Calculations on B<sub>2</sub>Fe<sub>5</sub>P [I4/mcm, #140] with r²SCAN yield an average Bader charge of Fe of 0.47 e, an average Bader charge of B of -0.68 e and an average Bader charge of P of -0.99 e.
Calculations on Au<sub>2</sub>Pd<sub>5</sub>Sn [I4/mmm, #139] with r²SCAN yield an average Bader charge of Pd of -0.13 e, an average Bader charge of Au of -0.12 e and an average Bader charge of Sn of 0.92 e.